Calculated properties

Within DFT-PBE, the (11-20) surface of Ti in P6/mmm (9.0 Å film) is found to have an electronic DOS in a window of about ±0.2 eV centered on the Fermi energy of 1.464 states/eV per atom. Within DFT (LDA), HfTiSn2S8 in P3m1 is found to have a calculated widest gap in the density of states around E_F of 0.303 eV and a calculated energy gap between occupied and unoccupied states of 0.303 eV. The (110) surface of Au in Fm-3m (13.3 Å film) was studied in DFT-PBE, where its electronic DOS in a window of about ±0.2 eV centered on the Fermi energy equals 0.277 states/eV per atom. Within LDA+U, substitutional Mn on the Co site (Mn(Co)) in CoAl2O4 in Fd-3m, No. 227 (1/4 substitution) is found to have a M_tot per cell of 2 Bohr magnetons and a largest local magnetic moment (spin contribution) of 4.504 Bohr magnetons. Within DFT-PBEsol, a GaAl4As5(010) slab in Imm2, No. 44 (film thickness 10.1 Å) is found to have a calculated E_gap of 0.71 eV. an In5NAs4(11-20) slab in R3m, No. 160 (film thickness 6.3 Å) was studied in DFT (r2SCAN), where its electron affinity equals 4.42 eV. Within r²SCAN+D4, a freestanding sheet of Sb2Se2Te in R-3m, No. 166 (3 layers thick) is found to have an ionization potential of 5.36 eV. The (001) surface of In2MoO6 in P42/mnm (4.8 Å film) was studied in PET-MAD-S 1.6 (machine-learned potential), where its specific surface energy equals 1.62 J m-2. a Ga3Al2P4As(010) slab in Cm, No. 8 (film thickness 5.8 Å) was studied in WC, where its electron affinity equals 5.11 eV. Within SCAN, a neutral vacant Ge site (Va(Ge)) in CaAl2CGe in P3m1, No. 156 (30-atom host supercell) is found to have an electronic DOS in a window of about ±0.4 eV centered on the Fermi energy of 0.249 states/eV per atom. cubic BaSnO3 in Pm-3m, No. 221 was studied in DFT-PBE, where its E_form equals -2.17 eV atom⁻¹. Within DFT-PBEsol, a RhWO2S2(010) slab in Cmmm, No. 65 (film thickness 4.0 Å) is found to have a mean NN distance of 2.119 Å, a film thickness (nucleus to nucleus) of 3.339 Å and a minimum atomic pair distance r_min of 1.996 Å.